Simulation summary

Calculations on Br in place of one Si atom in the top plane of the Co/Si-terminated CoSi(100) surface (Br relaxes off the site) with rev-vdW-DF2 yield a Δz of Br from the topmost clean-surface atoms (positive outward) of 1.21 Å, an off-center displacement of Br of 1.54 Å, a shortest d(Br–Co) of 2.39 Å, a Bader charge of the bromine atom of -0.38 e and a max. host atom displacement of 0.11 Å.
Calculations on Si(111) bearing one H per top Si atom, following adsorption of 0.9 HCl per nm² (surface unit cell of 1.15 nm²) with r2SCAN+rVV10 (remark: a rebuilt layer, which a real surface needn't reach) yield a mean net atomic charge (Bader) of added H with 1 Si neighbours of -0.68 e and a mean length of the H-Si bonds formed by added H with Si coordination number 1 of 1.498 Å.
With PBEsol on r2SCAN+rVV10 geometries, we obtain for an M-phase (P21/c) HfO2 (-111) film with 6 layers of metal ions and vacuum on both sides (bare, doped with 1 Ce for Hf per 44 Å² cell, dopants in the outermost cation layer) (remark: not checked against measurements) a solution energy (taking up fluorite CeO2 and giving off monoclinic HfO2) of -0.174 eV per Ce and a doping-induced change in the vacuum level difference (dopant-side surface minus opposite surface) of -0.48 eV.
Calculations on a freestanding (001)-oriented Hf0.5Zr0.5O2 thin film 6 cation layers thick, cut from the ferroelectric orthorhombic Pca2_1 phase (polar axis c, Hf and Zr in alternate planes, 1×2 cell, with 2 × (OH⁻ added on the positive face and H⁺ added on the negative face), doped with 1 Ge for Hf per 53 Å² cell, dopants in the outermost cation layer at the polarization's positive face) with LDA on r2SCAN+rVV10 geometries (remark: not checked against measurements) yield a solution energy E_sol of Ge from rutile-type GeO2, with release of monoclinic HfO2 of -0.359 eV per Ge.
Calculations on the reaction BH2F* → BH2* + F* on Ru(0001) with harmonic transition-state theory on optB88-vdW//rev-vdW-DF2 (remark: the same calculation in rev-vdW-DF2 missed its lab check on barriers) yield a lg(k_rev/s⁻¹) at 300 °C, site-normalised, unit coverages of 9.1 and a log10 of the reaction probability per gas-surface collision at 300 °C of 0.0.
Calculations on pyridine adsorbed on amorphous Ta2O5 with 4.7 OH per nm² (1.27 nm² cell) with r2SCAN+rVV10 (remark: one patch of a glass that a learned potential made; the slab has a lower form) yield a shortest distance from the molecule's N to the surface's Ta of 2.38 Å and a net charge of the adsorbed molecule by Bader charge analysis of 0.11 e.
Calculations on a Zn atom (bonded to 4 O at 1.93 to 2.06 Å) in am-InGaZnO4 (defect-free, melt-quenched sample 8) with HSE06 on r2SCAN geometries (remark: such values missed their lab check; a learned potential made the glass; the sign means little, as η is near 1) yield a ⁶⁷Zn quadrupolar coupling constant C_Q of 26.5 MHz.
With r2SCAN+rVV10, we obtain for a surface Al atom (bonded to 5 O, and to N of the adsorbate; 1.9 Å below the adsorbate-free surface's top heavy atom) beside intact adsorbed pyridine on amorphous Al2O3 with 7.2 OH per nm² (coverage 0.90 per nm²) (remark: one small patch, and a learned potential made the glass; the surface is metastable, as it has a lower form) a shortest Al–O bond length of 1.83 Å, an Al-O bond length (max) of 2.15 Å and a surface–adsorbate Al–N bond length of 2.04 Å.
Calculations on the gas-phase reaction Ga(NMe2)3 + HF → GaF(NMe2)2 + HNMe2 with r2SCAN-D4//PBE0-D3(BJ) (remark: not checked against measurements; the reactants first form a complex; the barrier from the reactants' complex may be much higher) yield a ΔH^‡ at 298 K for one step, referenced to isolated reactants of -54.1 kJ mol⁻¹.
With a collision-limit estimate on CCSD(T)//PBE0-D3(BJ), we obtain for the gas-phase reaction WO2(NH2)2 → WO2(NH2) + NH2 (remark: not checked against measurements) a log10(k∞,max/s⁻¹) at 200 °C of -26.4, a log10(k∞,max/s⁻¹) at 300 °C of -18.6 and a log10(k∞,max/s⁻¹) at 400 °C of -13.1.
With CCSD(T)//ωB97X-D3(BJ), we obtain for the gas-phase dissociative electron attachment e⁻ + YMe2(OH) → YMe(OH)⁻ + CH3 (remark: not checked against measurements) an Eth (thermochemical, 0 K) of 1.74 eV.
Calculations on CHNH2* dissociation to NH2* and CH* on the silicon-terminated hexagonal MoSi2(10-11) surface with harmonic transition-state theory on rev-vdW-DF2 (remark: this method missed its lab check on barriers) yield a log10 kf(200 °C) in s⁻¹ of 6.6, a log10 kf(300 °C) in s⁻¹ of 7.8, a log10 kf(400 °C) in s⁻¹ of 8.6 and a lg(k_rev/s⁻¹) at 300 °C, site-normalised, unit coverages of -2.7.
Calculations on nitrogen incorporated on the oxygen sublattice neighboring fluorine at an interstitial site in cubic In2O3 (charge -1, spin 1/2, about C1 symmetry, nucleus: In with 5 O at 2.11 to 2.24 Å and 1 N at 2.19 Å, 2.19 Å from the atom with the most spin) with DD-PBE0 on HSE06 geometries (remark: a lower, rearranged state exists; the isotropic part lacks core polarization) yield an isotropic part of the ¹¹⁵In hyperfine interaction of -152 MHz and an anisotropic ¹¹⁵In hyperfine interaction constant b (A∥ = a + 2b) of -2.38 MHz.
With r²SCAN, we obtain for an H atom (neighbours Zn at 1.71 Å (which has 3 O), Zn at 1.75 Å (3 O); nearest O at 2.94 and 3.08 Å) at an O vacancy holding one H (charge +1; as H on metal; the missing O was bonded to 4 Zn; nearest metals Zn at 1.8 Å, Zn at 2.0 Å, Zn at 2.5 Å, Zn at 3.0 Å and Ga at 3.0 Å) in amorphous Ga-Zn oxide (Ga:Zn = 1:2) (remark: such values missed their lab check, which had only other elements; a learned potential made the glass) a ²H quadrupole coupling constant C_Q of 0.058 MHz and an asymmetry parameter η of the electric field gradient tensor of 0.25.
Calculations on [Ga(C2H4NO2)(H2O)4]²⁺(aq) (octahedral, singlet, ligand bound by 1 O on N and 1 carbonyl O, protonated at amide N; ligand, in any protonation state: acetohydroxamate) with ωB97M-V/SMD//B3LYP-D4 with no outer waters yield a HOMO level of -9.546 eV, an E(LUMO) (may correspond to a diffuse state) of 0.237 eV, a ΔG_solv (implicit solvent) of -937.5 kJ mol⁻¹ and a μ (center-of-mass origin) of 11.14 D.
With r2SCAN+rVV10, we obtain for a Cl atom (bonded to 3 F, and to O of the surface) of intact adsorbed ClF3 on amorphous HfO2 surface with OH at an areal density of 6.7 nm⁻² (θ = 0.84 nm⁻²) (remark: one small patch, and a learned potential made the glass; at best metastable, as a reacted form is lower) a shortest Cl–F bond length of 1.75 Å, a Cl-F bond length (max) of 1.85 Å, a Cl(adsorbate)-O(surface) bond distance of 1.95 Å and a height relative to the topmost heavy atom of the surface before adsorption of -0.7 Å.